| compound | space group | case | method | remark | electron affinity [eV] |
|---|---|---|---|---|---|
| In3AlN2As2 | Cm | (010) surface, 9.1 Å film | HSE06 | - | 4.5 |
| AlIn₅As₆(101̄0) surface | P31m, no. 157 | 6.4 Å film | mTASK | - | 3.4 |
| ZrLa₂CaO₆(112̄0) surface | R3̄, no. 148 | 8.9 Å film | r2SCAN | - | 1.6 |
| ZnLiKTe₂(110) surface | C2/m, no. 12 | 8.3 Å film | PBEsol | - | 2.6 |
| Ga₃InSe₄ | Cm, no. 8 | 2D form, 1 layer | SCAN+rVV10 | doubtful | 4.0 |
| YHSe2 | P21/m | sheet, 2 layers | r2SCAN+D3(BJ) | - | 4.1 |
| TaInO₃(100) surface | C2/m, no. 12 | 9.5 Å film | HISS | - | 4.1 |
| Zn₃SeTe₂(010) surface | Cc, no. 9 | 6.3 Å film | HSE06 | - | 3.3 |
| rhombohedral tungsten(IV) sulfide | - | 2D form, 1 layer | HSE06+D3(BJ) | - | 3.8 |
| VPt3S4Se4 | - | sheet | HLE17 | doubtful | 6.8 |
| CuGdO₂ | - | (112̄0) thin film, about 7 Å thick (on the ordered crystal's own axes) | HISS | - | 1.3 |
| YHBrI | P-3m1 | sheet, 2 layers | LDA | - | 3.2 |
| TaTlSe₃(001) surface | Pnma, no. 62 | 7.4 Å film | r2SCAN | - | 4.7 |
| InB₄Sb₅(100) surface | Imm2, no. 44 | 3.7 Å film | r2SCAN | - | 3.9 |
| orthorhombic lanthanum yttriate(001) surface | - | 11.7 Å film | r2SCAN | - | 1.5 |
| AlRbSbH(112̄0) surface | R3m, no. 160 | 8.7 Å film | TASK | - | 1.7 |